CaCl2, sheet by r2SCAN → calculated min. direct gap 6.681 eV
rhombohedral CrMoN2 [R-3m] by SevenNet-0 (machine-learned potential) (remark: not the ground state) → C44 96.47 GPa, Poisson's ratio from the Hill-averaged bulk and shear moduli 0.374, aggregate compressional wave velocity VP 5.910 km s⁻¹, isotropic aggregate VS 2.647 km s⁻¹, Debye temperature derived from elastic moduli 422.1 K
trigonal ordered Ta0.5Nb0.5N [P-3m1] by PBE (remark: doubtful: it includes the strain energy of another functional's geometry) → formation energy -1.03 eV atom⁻¹
Zr2VSe6, sheet by BLYP → magnetic moment 0.13 μ_B/atom
HfS2, ultrathin sheet, +1.5% in-plane biaxial strain by MS2 → conduction band minimum below the vacuum level 5.05 eV
trigonal AlAsGa2P2 [P3m1] by r2SCAN → ε(0) 11.2
Ge2PBr, sheet, +2% biaxial strain in its plane by MACE-MPA-0 (machine-learned potential) (remark: without LO-TO splitting) → top zone-centre optical mode 348 cm^-1
trigonal BiO3Sc [P3m1], at the lattice parameters of LuScO3 by PBE → C33 243.5 GPa, C44 106.2 GPa